With GGA-PBEsol, we obtain for orthorhombic CsZnCuSe2 in Cmme an electron effective mass of 0.38 m₀. With r2SCAN+rVV10, we obtain for monoclinic W2STeSe2 in Cm an electron effective mass of 0.59 m₀. Calculations on monoclinic MgGa2GeN4 in Pm with r2SCAN meta-GGA yield an electron effective mass of 0.20 m₀. Calculations on Zn2SnGe2O8 in C2/m with r2SCAN meta-GGA yield an electron effective mass of 0.27 m₀.